First-principles data

Calculations on a gain peak (mostly the symmetric Si-H stretch of SiH3 bonded to Si) in the infrared difference spectrum (after less before, reacting groups only, field normal to the surface, 20 cm-1 line width) of the step SiH4(g) → SiH3* + H* (at two neighbouring top atoms (bare Si and bare Si)) on otherwise H-terminated Si(111) (1.2 nm² supercell) with r²SCAN+rVV10 (remark: the product may have lower forms) yield an ω_harm of 2199 cm^-1.
Calculations on atomic F adsorbed on aminated monoclinic HfO2(001), with 3.8 bridging NH2 and 3.8 bridging OH per nm² (0.95 adsorbates per nm²) with r²SCAN+rVV10 (remark: the surface is metastable, as it has a lower form; a bond of the surface opens) yield a shortest F-Hf bond length between adsorbate and surface of 2.13 Å.